First-principles data

La4Pt in I4/m, neutral Pt vacancy, 25-atom cell, Pt-rich by r²SCAN+SOC (remark: doubtful: it includes the strain energy of another functional's geometry) -> defect formation energy 2.56 eV
InGa3As4 in P3m1, neutral Ga vacancy (site 2 of 3), 32-atom cell, from the pure elements by GAM (remark: doubtful: it includes the strain energy of another functional's geometry) -> defect formation energy 2.55 eV
CdHgSe2 in P3m1, #156, neutral Cd_Hg (site 2 of 3), 36-atom simulation cell, with respect to the elemental phases by MS1 (remark: doubtful: it includes the strain energy of another functional's geometry) -> defect formation energy -0.80 eV
Ag2SnGeTe4 in Fmm2, #42, neutral H_i, 32-atom simulation cell, with respect to the elemental phases by GGA-PBEsol -> defect formation energy 0.49 eV
YCu6O8Cl in Fm-3m, neutral Y interstitial, 32-atom cell, from the pure elements by vdW-DF2 (remark: doubtful: it includes the strain energy of another functional's geometry) -> defect formation energy -3.80 eV
Cu3NbSe3Te in R3m, #160, neutral V_Te, 32-atom simulation cell, with respect to the elemental phases by MACE-MPA-0 (machine-learned potential) -> defect formation energy 2.80 eV
ScInN2 in P-4m2, #115, neutral V_Sc, 32-atom simulation cell, with respect to the elemental phases by HSE (remark: doubtful: it includes the strain energy of another functional's geometry) -> defect formation energy 10.36 eV
cubic Laves phase LaAl2, neutral N_i, 24-site supercell, μ_Al at the Al-rich limit by BEEF-vdW (remark: doubtful) -> defect formation energy -0.71 eV